{"formula": "rhombohedral PbFe2ZrO6", "sg": "R32, rhombohedral", "case": "cell parameters taken from PbAl2ZrO6", "xc": "r²SCAN", "mean NN distance [angstrom]": 1.975, "average nearest-neighbor distance at the 6-coordinate Fe site [angstrom]": 1.940}